[r2SCAN] Sn₈In₄Cu₂AuPd in C2/m, no. 12: crystal density = 7.791 g/cm³, mean NN distance = 2.745 Å, length of lattice vector a = 11.52 Å, lattice parameter b = 8.604 Å, c = 9.626 Å, conventional-cell β = 124.7 deg
[r²SCAN+rVV10] Mn3Al9Si in P63/mmc: E_form = -0.26 eV/atom
[TASK] Ta₂Zn₃O₈ in C2/c, no. 15, substitutional cobalt impurity at the zinc site (Co_Zn) (site 1 of 2), 1 out of 6: total magnetization of the cell = 2.99 μB, largest local spin magnetic moment μ_spin = 2.680 μB
[AM05] GaNaCl₄ in P2₁2₁2₁, no. 19, substitutional cadmium impurity at the sodium site (Cd_Na), 1 out of 4 (remark: doubtful): total magnetization of the cell = 0.500 μB, largest local spin magnetic moment μ_spin = 0.311 μB